Computed values

Q: What does rev-vdW-DF2 give for the cyclic surface species cyclo[CH(SiH3)CHCHCHCH] on the mixed silicon/titanium-terminated Ti5Si3(0001) face (remark: the program warned about an electronic state; some starts fell apart, so it may be short-lived)?
A: The minimum bond length from adsorbed-species silicon to surface titanium is 2.56 angstrom, the minimum bond length from adsorbed-species hydrogen to surface titanium is 1.84 angstrom, the maximum Si-H bond length within the adsorbate is 1.65 angstrom, the d(Si–C) in the adsorbate is 1.94 angstrom and the longest C–C bond in the adsorbed species is 1.48 angstrom.